Calculated properties

Q: What does HSE06@PBE give for chalcopyrite-type NaPN$_{2}$?
A: The calculated smallest direct gap is 6.317 eV.

Q: What does hybrid DFT (HSE06) give for trigonal Cd$_{3}$Zn$_{3}$Se$_{5}$Te in P3m1?
A: The calculated smallest direct gap is 1.370 eV.

Q: What does M06-SX give for O1-nickel(IV) oxide in P$\bar{3}$m1 (uniaxial [1$\bar{1}$00] strain of -0.8%)?
A: The calculated smallest direct gap is 3.356 eV.

Q: What does r2SCAN+D3(BJ) give for orthorhombic O (oxygen) in Cmcm?
A: The calculated smallest direct gap is 1.244 eV.